Crystal  Space group  Case  Functional  Quadrupolar coupling constant CQ for nitrogen-14 [MHz]  Atomic spin population (Voronoi partitioning) [electrons]
cubic BN  F-43m  Ni-on-B substitution, charge -1, spin 1, about Cs symmetry, nucleus: N with 3 B at 1.50 to 1.51 Å and 1 Ni at 1.82 Å, 1.82 Å from the atom with the most spin, mean of 2 alike  r²SCAN on HSE06 geometries  -1.44  0.122
AlN  -  complex of an Al monovacancy and a Sc-on-Al substitution, charge 0, spin 3/2, about Cs symmetry, nucleus: N with 3 Al at 1.87 to 1.89 Å, with the most spin, mean of 2 alike  r²SCAN on HSE06 geometries  4.86  0.737